crystal, space group, case, functional, d_min(O-Al) [Å]
copper dialuminide, "I4/mcm, #140", "Ru_Cu-O_i pair, θ structure, 96-site cell, d = 5.71 Å, no host atom neighbouring both, O with 4 Al neighbours", r2SCAN, 1.91
ruthenium monoaluminide, "Pm-3m, #221", "Ti_Al-O_i pair, CsCl structure type, 108-site supercell model, r = 1.92 Å, zero common host neighbors, O next to 1 Al", r2SCAN, 1.77